| compound | symmetry | theory | mean Se–neighbor distance (17 nearest neighbors) [Å] |
|---|---|---|---|
| Sr4O2TeSe | Amm2, orthorhombic | HSE06 | 3.755 |